Simulation summary

formula & system & method & remark & d$_{min}$(Ir-Ir) in the cluster [Å] & shortest bond length to surface Si [Å] & q$_B$(cluster) [e] & Hirshfeld-partitioned net spin moment on the supported cluster [μ_B] & cluster–substrate binding energy excluding the relaxation of the detached cluster (positive = bound) [eV] \\
\hline
3-atom Ir cluster on bare NiSi(010), in the setting Pnma, whose b is the shortest axis & lowest form found, including any reaction with the surface & r2SCAN+rVV10 & may include a change of the surface itself; it reacts with the surface, and a lower structure may well be missing; the thin slab distorts; the surface is metastable, as it has a lower form & 2.83 & 2.29 & -4.17 & 0.3 & 20.55 \\